Calculations on one K atom on a perfect, vacancy-free 1T-PtS₂ ML sheet (freestanding) with HSE06+rVV10 on r²SCAN+rVV10 geometries (remark: the same calculation in r2SCAN+rVV10 missed its lab check) yield a binding energy (at its deepest site, against the free atom, positive if bound) of 2.10 eV and an energy relative to the free atom (at the transition state for passing through) of 4.56 eV.

With RPBE//r²SCAN+rVV10, we obtain for the reaction O-Hf(NEt2)3* + O → O-Hf(NEt2)2(NEtCHMe)* + OH (hydrogen abstraction by a radical; following O-H* + Hf(NEt2)4 → O-Hf(NEt2)3* + HNEt2; the grafted Hf is bonded to one O and one OH of the surface) on α-cristobalite SiO2(101) with 4.9 single silanols per nm² (1.63 nm² cell) (remark: not checked against measurements) a reaction energy (from the separated reactants to the separated products) of -0.88 eV.

Calculations on the Al adatom on Al/Pt-terminated fluorite PtAl2(110) (ideal, unreconstructed surface) with PBEsol + transition-state theory with r²SCAN vibrations (remark: the same calculation in r2SCAN missed its lab check on pure metals' adatoms; this ideal face wouldn't be stable in equilibrium) yield a log10 of the defect's own diffusion coefficient in cm²/s at 300 °C (across [-110]) of -15.5.

Calculations on the etch step (*N)2SiF2 + H(g) → (*N)SiHF2 + *N• (H• breaking the Si-N back bond, from the Si side; once the site has reacted with 1 HF; the site also has a dative bond to *NH2) on β-Si3N4(0001) with 6.0 NH2 and 6.0 NH per nm² (1.50 nm² cell) with HSE06-D3(BJ)//r²SCAN+rVV10 (remark: this method missed its lab check on barriers; a lower path may exist; semilocal DFT tends to lower or remove radicals' barriers) yield an activation barrier (from the adsorbed state) of 0.59 eV, a transition-state energy (relative to the separated reactants) of 0.58 eV, a reverse barrier of 0.07 eV and an overall barrier (largest rise from any state to a later one) of 0.59 eV.

With r²SCAN with semicore states, we obtain for an O atom (bonded to 3 In and 1 Zn at 1.94 to 2.25 Å) in amorphous In-Ga-Zn-O (In:Ga:Zn = 1:3:2) (melt-quench model no. 3, without defects) (remark: such values missed their lab check; a learned potential made the glass) a quadrupole coupling C_Q of ¹⁷O of 1.83 MHz.

With r²SCAN+rVV10, we obtain for the reaction Si-N + H2 → Si-H + H-N of one molecule with one Si-N bond in hydrogenated amorphous silicon carbonitride (SiCN:H) with 39% H (modelled as Si36N22C28H54) (at one 1.73 Å bond picked as typical, with the attacked Si bonded to 2 N and 2 C, and the leaving N to 1 H and 2 Si at angles of 121° and 123° to the bond) (remark: this method missed its lab check on reaction energies; the glass is a bond-switching model) a free energy of reaction (each gas at 1 bar, 25 °C) of 1.73 eV, a free energy of reaction (each gas at 1 bar, 400 °C) of 2.19 eV and a free energy of reaction (each gas at 1 bar, 900 °C) of 2.82 eV.

Calculations on the fifth intermediate in the aqueous cleavage of the Si-N bond of Si(NH2)F2-N(SiH3)2 (a cluster model of silicon nitride) by H3PO4 (3 further explicit waters, etchant at 1 mol/L, associative path; at this point: adduct) with B3LYP-D4/C-PCM yield a Si-N distance (bond to the leaving group) of 1.968 Å.

With DD-RSH-CAM, we obtain for the point defect K_W in 2H-WS₂ (remark: not converged with the cell's size; a lower state may be missing) a transition level above valence band (-1/-2) of 0.82 eV and a transition level below conduction band (-1/-2) of 0.80 eV.

With r²SCAN, we obtain for the yttrium vacancy defect on the (010)-oriented surface of CrB-type YSi terminated by Y atoms (lowest-energy termination, no surface reconstruction) (remark: not checked against measurements; uses lower magnetic states in which it wasn't relaxed; this ideal face wouldn't be stable in equilibrium) an effective formation energy (against the bulk, stoichiometric crystal at 300 °C) of 0.60 eV.

With ωB97M-V/SMD//B3LYP-D4, we obtain for the aqueous oxidation of the Si-C bond of Si(OH)3-CH2SiH3 (a cluster model of SiC or SiCO) by H2O2 with F⁻ (3 extra waters included explicitly, relative to the preassociated etchant at 1 M, multistep oxidation path) (remark: this method missed its lab check) a Gibbs energy of the reactant complex relative to the separated reactants (25 °C) of 4.2 kJ/mol, a Gibbs energy of the intermediate relative to the separated reactants (adduct, 25 °C) of 65.5 kJ/mol, a Gibbs energy of the second transition state relative to the separated reactants (C-O forms, Si-C breaks, O-O breaks and H transfer, 25 °C) of 156.6 kJ/mol and a Gibbs energy of the product complex relative to the separated reactants (25 °C) of -305.4 kJ/mol.

With B3LYP-D4/C-PCM, we obtain for aqueous-phase GeH(GeH₃)(SiH₃)-SiH₃ (prior to attack on the bond marked by the dash) a Ge-Si distance (bond to the leaving group) of 2.390 Å.

With r²SCAN with HSE06 band edges, we obtain for P on F's site in rutile MgF2 [P42/mnm] (with the pure elements as reservoirs) (remark: not checked against measurements) a formation energy with Fermi level in mid gap of 10.03 eV and a most stable charge with Fermi level in mid gap of 1 e.

Calculations on SiH3(NMe2) adsorbed on bare hexagonal La2O3(0001) (molecularly adsorbed at 0.83 per nm²) with r²SCAN+rVV10 yield a deformation energy of the surface of 0.70 eV, a deformation energy of the adsorbate of 2.99 eV, an interaction energy of the deformed adsorbate and surface of -4.97 eV and a nonlocal dispersion term of the adsorption energy of -0.42 eV.

With LDA on r²SCAN geometries, we obtain for slip by [010] on (001) in TiGe₂ [No. 70] (slip between adjacent atomic layers 2.19 Å apart, cell setting with b < a < c) (remark: not checked against measurements) a unstable stacking fault energy (relaxed only along the normal) of 1671 mJ/m².

Calculations on the point defect Liᵢ in 2H-WSe₂ (atoms exchanged with reservoirs of the pure elements) with HSE06 (remark: a lower state may be missing; not checked against measurements) yield a formation energy with Fermi level in mid gap of -0.49 eV, a most stable charge with Fermi level in mid gap of 1 e and a formation energy with Fermi level at valence band top (charge +1) of -1.25 eV.

Calculations on an In atom (with a share of the trapped electrons; neighbours O at 2.10, 2.12, 2.20, 2.30 and 2.39 Å; nearest metal In at 3.15 Å; 2.09 Å from the defect) at an O vacancy (charge 0; the missing O was bonded to 3 In; nearest metals In at 1.7 Å, In at 2.1 Å, In at 2.1 Å, In at 3.1 Å and In at 3.6 Å) in amorphous In-Ga-Zn oxide (In:Ga:Zn = 10:1:1) with HSE06 ΔSCF on r²SCAN geometries (remark: not checked against measurements; a learned potential made the glass) yield a core-level In 3d binding-energy shift (relative to its element's mean in the defect-free film) of -0.01 eV.

With ωB97M-V//ωB97X-D3(BJ), we obtain for gaseous WO2Cl a ground-state spin multiplicity of 2.

With BEEF-vdW on rev-vdW-DF2 geometries, we obtain for an ordered monolayer of the alkyne C8H6 (R-C≡CH → RCC* + ½ H2, R = phenyl) on bare (110)-oriented molybdenum surface (coverage 4.77 molecules nm⁻², 2 per surface cell) (remark: not checked against measurements) a reaction energy per molecule (from the uncoated surface and the gas, negative if favourable) of -3.04 eV and a work function of the uncoated surface of 4.78 eV.

With HSE06 on r²SCAN+rVV10 geometries, we obtain for P21/c Hf₀.₅Zr₀.₅O₂ with 3.12% of the cations replaced by Be, charge-balanced by O vacancies at 1.56% site concentration (cell and ions relaxed to zero stress, single Zr₁₆Hf₁₅BeO₆₃ SQS cell) (remark: not checked against measurements) a highest filled level relative to the polar Pca21 phase's (aligned at the anions) of 0.02 eV and a lowest empty level relative to the polar Pca21 phase's (aligned at the anions) of -0.15 eV.

Calculations on gaseous AlHI⁻ (singlet, anion of: hydridoiodoaluminium) with ωB97X-D3(BJ) yield a harmonic wavenumber (mode 1 of 3 in ascending order) of 232 cm-1, a harmonic wavenumber (mode 2 of 3 in ascending order) of 591 cm-1 and a harmonic wavenumber (mode 3 of 3 in ascending order) of 1511 cm-1.

With r²SCAN+rVV10, we obtain for La-doped m-HfO₂ (space group P21/c), 6.25 cat.% La, with 1.56% compensating and 3.12% uncompensated vacancies on the O sites (cell and ions relaxed to zero stress, single Hf₃₀La₂O₆₁ SQS cell) a mean Bader charge of La of 1.94 e, a mean Bader charge of Hf of 2.64 e and a mean Bader charge of O of -1.36 e.

Calculations on the reaction Hf* + 4 F* + 2 C2H6(g) → Hf vacancy + HfF2(C2H5)2(g) + 2 HF(g) at a top Hf atom (originally bonded to 6 F) on amorphous HfF₄ (a-HfF₄) (periodic surface cell, 1.39 nm² in area) with rev-vdW-DF2//r²SCAN+rVV10 (remark: r2SCAN+rVV10 missed its lab check on which materials etch; one site of one small amorphous model) yield an overall reaction energy per atom removed of 6.94 eV.

Calculations on an O atom (bonded to 3 Ga at 1.86 to 1.94 Å) in amorphous In-Ga-Zn-O (In:Ga:Zn = 1:2:1) (melt-quench model no. 1, without defects) with HSE06 on r²SCAN geometries (remark: such values missed their lab check; a learned potential made the glass) yield a quadrupole coupling C_Q of ¹⁷O of 5.04 MHz.

Calculations on the (V_O + N_O) complex in InGaZnO₄ [No. 10] (Ga and Zn ordered in rows, charge 0, spin 1/2, on the O site with 2 Ga and 2 Zn at a mean 1.99 Å and the O site with 2 Ga and 2 Zn at a mean 2.03 Å, about C1 symmetry, nucleus: In with 6 O at 2.15 to 2.23 Å, 3.64 Å from the atom with the most spin) with r²SCAN on HSE06 geometries (remark: this charge is never the stable one) yield a quadrupole coupling eQVzz/h of ¹¹⁵In of 148 MHz and a net spin on the atom (in its Voronoi cell) of 0.005 electrons.